{"formula": "amorphous In-Ga oxide (In:Ga = 1:2)", "case": "O atom (bonded to 3 Ga; 3.65 Å from the defect) at an O vacancy (charge +2; the missing O was bonded to 1 In and 2 Ga; nearest metals Ga at 2.1 Å, In at 2.1 Å, Ga at 2.2 Å, Ga at 2.6 Å and Ga at 3.4 Å)", "xc": "r2SCAN", "remark": "such values missed their lab check; a learned potential made the glass; includes a lasting rearrangement of the glass", "quadrupole coupling C_Q of ¹⁷O [MHz]": 5.75, "field-gradient asymmetry η": 0.46}
{"formula": "the reaction Ru(cymene)(chd)* → Ru(cymene)* + chd* on Ru(0001) precovered with 0.6 cymene per nm²", "case": "1.59 nm² cell, chd: 1,3-cyclohexadiene, cymene: p-cymene", "xc": "RPBE//rev-vdW-DF2", "remark": "the clean surface's value is doubtful; DFT didn't follow the whole path; the saddle is mainly another motion than the bond's breaking; it binds differently on the clean surface", "energy of the transition state less that on the clean surface, both relative to the gas [eV]": 3.78}